Computed values

r2SCAN meta-GGA gives HoAuO2 (space group P63/mmc) a bulk modulus of 132 GPa. HSE06+D3 predicts that W5Mo3Se8S16 (space group C2) has a calculated least direct gap of 1.81 eV, a calculated band gap with spin-orbit coupling of 1.74 eV, a density of 5.64 g/cm³ and an energy above competing phases of 61 meV/atom. r2SCAN meta-GGA gives BaSr2Nb6F20 (space group C2/c) a shear modulus of 17 GPa and a Young's modulus of 45 GPa. r2SCAN meta-GGA gives ZrNbNi6 (space group P-6m2) a density of 8.99 g/cm³, an energy above competing phases of 13 meV/atom, a cohesive energy of 5.33 eV/atom and a states at Fermi level of 0.55 per eV per atom. the study of a molecule's splitting in DFT (r²SCAN, on a path from the gas that only a learned potential relaxed) predicts that the (001) face of YbPtGaAl (space group Pnma) (remark: on (001)) has a barrier to splitting gaseous H2 in r2SCAN of 0 eV. r2SCAN meta-GGA predicts that Mg3ZnO4 (space group Pm-3m) has a calculated gap's slope with the logarithm of the volume of -5.68 eV, a gap's slope with pressure of 32.8 meV per GPa and a calculated least direct gap's slope with the logarithm of the volume of -9.28 eV. DFT (PBEsol) predicts that BaSe3S4 (space group P3) has a mean surface energy of the equilibrium shape of 0.10 J/m², a flatness of the equilibrium shape of 1 and a formation energy of a 5 nm particle of -0.484 eV per atom. r²SCAN0 gives CdPd7BrF15 (space group P1) a largest atomic moment of 1.52 μB, a magnetisation of 0.07 T and a lead of parallel spins over the best other order of -31 meV per magnetic atom. r2SCAN meta-GGA predicts that CmGa15As16 (space group I-43m) has a shear modulus of 36 GPa and a Young's modulus of 92 GPa. r2SCAN meta-GGA predicts that La3O3(O2)2 (space group P21/m) has a density of 5.89 g/cm³, an energy above competing phases of 57 meV/atom and a cohesive energy of 5.94 eV/atom. r2SCAN meta-GGA predicts that Pt2GeSi (space group P21/c) has a density of 12.91 g/cm³, an energy above competing phases of 7 meV/atom, a cohesive energy of 5.56 eV/atom and a states at Fermi level of 0.24 per eV per atom. r2SCAN meta-GGA gives ZrCu4Zn (space group F-43m) a net magnetic moment of 0.00 μB per atom. r²SCAN+U+rVV10 gives Sr3CuO2(O2)2 (space group P21/c) a shear modulus of 36 GPa and a Young's modulus of 96 GPa. r2SCAN meta-GGA gives ErTmAu2 (space group P21/m) a formation energy of -0.99 eV per atom. r²SCAN+rVV10 gives Rb2BaMo2O8 (space group R-3m) a volume of 17.7 Å³ per atom. r2SCAN meta-GGA predicts that the (101) face of YAgSe2 (space group Pnma) (remark: perhaps lowered by a distortion) has a surface energy of 0.45 J/m². r2SCAN meta-GGA gives the (111) face of Ca2NbO4 (space group Pbca) a surface energy of 0.99 J/m². r2SCAN meta-GGA predicts that the (013) surface of Zr2Sn (space group Pnma) has a surface energy of 1.53 J/m². r2SCAN meta-GGA gives the (103) face of CaAl4 (space group I4/mmm) a surface energy of 0.82 J/m². HSE06 hybrid DFT predicts that Rb2SnO3 (space group Cmcm) has a net magnetic moment of 0.00 μB per atom. r2SCAN meta-GGA predicts that the (101) face of CuZnPS4 (space group I-4) has a surface energy of 0.35 J/m². r2SCAN meta-GGA gives CsKCa6Ge2As2 (space group P2/m) a volume of 34.0 Å³ per atom. r2SCAN meta-GGA predicts that the (211) face of pyrochlore Pb2Ru2O7 has a surface energy of 0.89 J/m². r2SCAN meta-GGA predicts that the (10-1) face of RbAgHfTe2S (space group P21/m) (remark: may be polar) has a surface energy of 0.55 J/m². r²SCAN+rVV10 gives NaAu3TiTe4 (space group P-43m) a shear modulus of 5 GPa and a Young's modulus of 15 GPa. HSE06 hybrid DFT gives ZnGa3ON3 (space group P1) a calculated least direct gap of 2.61 eV and a calculated band gap with spin-orbit coupling of 2.61 eV. HSE06 hybrid DFT gives BaYCuTe3 (space group Cmcm) a calculated least direct gap of 1.50 eV and a calculated band gap with spin-orbit coupling of 0.90 eV. r2SCAN meta-GGA gives the (001) face of GaZr6N4 (space group Cmcm) a surface energy of 1.97 J/m². r2SCAN meta-GGA gives LaFeOsSi2 (space group I-4m2) a volume of 17.4 Å³ per atom. HSE06 hybrid DFT predicts that Na3SbO4 (space group P2/c) has a calculated least direct gap of 4.15 eV. HSE06 hybrid DFT predicts that Nd4TeSe5 (space group P21/m) (remark: 4f levels left out) has a calculated least direct gap of 0.78 eV. r2SCAN meta-GGA predicts that the (10-10) face of Hf5AgSn3 (space group P63/mcm) (slab: large) has an adsorption energy of H2O by r2SCAN of -0.94 eV, an adsorption energy of NH3 by r2SCAN of -1.21 eV and an adsorption energy of H2O less that of NH3 by r2SCAN of 0.27 eV.